Simulation summary

We ran MS-PBEl on Mo substituting for Ti (site 1 of 2) in D024 TiPt3 in P63/mmc (1 in 8) (remark: doubtful: it includes the strain energy of another functional's geometry) and found that its substitution energy is 2.86 eV.

We ran SevenNet-0 (machine-learned potential) on Cu replacing Ir (Cu_Ir) (site 1 of 3) in Ir4ScLa2Sb3 in #21 (substitution level 1/12) and found that its substitution energy is 0.41 eV.

We ran MACE-MPA-0 (machine-learned potential) on H substituting for O (6-fold site) in SrCu2O3 in Cmmm (1 in 18) and found that its substitution energy is 2.38 eV.

We ran DFT-PBEsol on As replacing Ge (As_Ge) in TaGe in #198 (substitution level 1/16) and found that its substitution energy is -0.40 eV.

We ran r²SCAN+D3(BJ) on P substituting for S (site 1 of 4) in Hf3Zr2S8Te2 in P-3m1 (1 in 32) and found that its substitution energy is 1.98 eV.

We ran OFR2 on La replacing Ba (La_Ba) in InOsBa2O6 in #225 (substitution level 1/8) (remark: not the ground state; doubtful: it includes the strain energy of another functional's geometry) and found that its substitution energy is -1.06 eV.

When P replacing Ge (P_Ge) (site 5 of 6) in Ge6C in #12 (substitution level 1/24) is calculated with DFT (r2SCAN), the substitution energy is 0.06 eV.

When Pb replacing In (Pb_In) (site 1 of 2) in SnIn2CdO6 in #146 (substitution level 1/6) is calculated with DFT (r2SCAN), the substitution energy is 2.69 eV.

When Ag replacing Pd (Ag_Pd) in CuPdHf in #129 (substitution level 1/8) is calculated with hybrid DFT (HSE06), the substitution energy is 1.61 eV.

When Bi replacing In (Bi_In) in D019 InTi3 (substitution level 1/6) is calculated with r²SCAN+SOC, the substitution energy is 0.24 eV.

We ran SevenNet-0 (machine-learned potential) on S replacing O (S_O) (site 2 of 8) in AlGa3SiO8 in #8 (substitution level 1/16) and found that its substitution energy is 4.50 eV.

When S substituting for O (site 1 of 3) in CaSeO4 in Cmce (1 in 16) is calculated with optB88-vdW (remark: doubtful: it includes the strain energy of another functional's geometry), the substitution energy is 2.36 eV.

We ran DFT (r2SCAN) on Se replacing O (Se_O) in cubic ReO3 in #221 (substitution level 1/24) (remark: doubtful) and found that its substitution energy is 4.61 eV.

When Ir substituting for Rh in RhZn7 in Fm-3m (1 in 4) is calculated with DFT-PBEsol, the substitution energy is 0.52 eV.

We ran hybrid DFT (HSE06) on Li replacing Zn (Li_Zn) in ZnNi4U in #216 (substitution level 1/4) and found that its substitution energy is 0.64 eV.

When Hf replacing Ba (Hf_Ba) in Nb5Ba2O9 in #123 (substitution level 1/4) is calculated with DFT (r2SCAN), the substitution energy is 5.14 eV.

When P replacing Se (P_Se) in HgCd2S2Se in #44 (substitution level 1/5) is calculated with DFT-PBEsol, the substitution energy is 1.71 eV.

When O substituting for C (site 1 of 2) in GeSi11C2 in R3m (1 in 6) is calculated with BEEF-vdW (remark: doubtful: it includes the strain energy of another functional's geometry), the substitution energy is -4.07 eV.

When Al replacing Cd (Al_Cd) in alpha-CdP2 (substitution level 1/8) is calculated with hybrid DFT (HSE06) (remark: doubtful: it includes the strain energy of another functional's geometry), the substitution energy is 0.64 eV.

When Ta substituting for Ti (site 1 of 2) in Ti3GeO8 in P-4m2 (1 in 12) is calculated with DFT-PBEsol, the substitution energy is 0.89 eV.

When Ag replacing Ge (Ag_Ge) (6-fold site) in Al6Ge5 in #167 (substitution level 1/20) is calculated with DFT (r2SCAN) (remark: doubtful), the substitution energy is 1.13 eV.

When Sb replacing Po (Sb_Po) in CuRa2PoO6 in #225 (substitution level 1/4) is calculated with r²SCAN+SOC (remark: doubtful: it includes the strain energy of another functional's geometry), the substitution energy is -2.35 eV.

We ran hybrid DFT (HSE06) on Li replacing Sc (Li_Sc) in monoclinic wolframite NbScO4 (substitution level 1/8) and found that its substitution energy is 9.60 eV.

We ran OFR2 on Sn replacing Al (Sn_Al) in Al2BeSiN4 in #121 (substitution level 1/16) (remark: doubtful: it includes the strain energy of another functional's geometry) and found that its substitution energy is 5.79 eV.